DFT results

C8H32B6CrO2 in #14, at 4.5 GPa / HSE06 (remark: not the ground state; doubtful: the run may have ended in a false, metastable or unconverged electronic or spin state) / hole mass (harmonic mean over directions): 7.789 m_e / largest spin moment on one atom: 1.594 μB
Bi2S3 in #14 / r2SCAN+D3(BJ) / hole mass (harmonic mean over directions): 0.523 m_e
Si2H4O2SSe in Pc, at 2 GPa / r2SCAN+D3(BJ) / hole mass (harmonic mean over directions): 2.537 m_e
C10H6B2F4N4 in #12, at 2 GPa / r2SCAN+rVV10 (remark: doubtful) / hole mass (harmonic mean over directions): 2.428 m_e
Bi4Se7S in #8, -2.4% uniaxial strain along [010], other dimensions held / rev-vdW-DF2 / hole mass (harmonic mean over directions): 0.234 m_e / energy relative to the unstrained cell: 3.607 meV/atom / uniaxial stress, positive in tension: -1.748 GPa
SrAsH in #160, +1.5% biaxial strain in the (0001) plane / r2SCAN+rVV10 / hole mass (harmonic mean over directions): 0.285 m_e / median energy of the optical transitions: 4.535 eV / energy relative to the unstrained cell: 2.202 meV/atom / mean in-plane stress, positive in tension: 1.098 GPa
MgSn4Se5 in #87 / r²SCAN / hole mass (harmonic mean over directions): 0.171 m_e / shear modulus (Hill average): 19.81 GPa / Young's modulus (Hill average): 51.70 GPa / elastic constant C11: 99.42 GPa / elastic constant C12: 19.25 GPa
Sr4CuAuAs2 in #123 / r²SCAN / hole mass (harmonic mean over directions): 0.127 m_e / shear modulus (Hill average): 28.06 GPa / Young's modulus (Hill average): 69.51 GPa / elastic constant C11: 79.80 GPa / elastic constant C12: 36.81 GPa
NaScSe2 in #156, on the lattice of CuScSe2 / LDA / hole mass (harmonic mean over directions): 0.765 m_e
MgCd3Zn2Te6 in #8 / r²SCAN / hole mass (harmonic mean over directions): 0.312 m_e
Ga4AlB3As8 in #25 / TASK / hole mass (harmonic mean over directions): 0.185 m_e
SnSi4C5 in #8 / r²SCAN / hole mass (harmonic mean over directions): 0.615 m_e
C26H8F4N4S2 in P21/c, at 1.5 GPa / r²SCAN / hole mass (harmonic mean over directions): 2.850 m_e
Al2Se3 in #33, -1.6% uniaxial strain along [100] / PBEsol / hole mass (harmonic mean over directions): 0.321 m_e / energy relative to the unstrained cell: 1.733 meV/atom / uniaxial stress, positive in tension: -1.550 GPa
BeCd5S2Te4 in #156 / TASK / hole mass (harmonic mean over directions): 0.387 m_e
Cu2SiSe3 in #14, +1.5% biaxial strain in the (001) plane, other dimensions held / PBEsol / hole mass (harmonic mean over directions): 1.159 m_e / energy relative to the unstrained cell: 3.220 meV/atom / mean in-plane stress, positive in tension: 1.703 GPa